DFT results

Formula & Symmetry & Theory & C$_{11}$ [GPa] & C$_{12}$ [GPa] & C$_{13}$ [GPa] & C$_{33}$ [GPa] & C$_{44}$ [GPa] \\
\hline
Cs$_3$HBr$_2$ & No. 187 & DFT (PBE) & 13.24 & 6.85 & 5.38 & 25.25 & 0.27 \\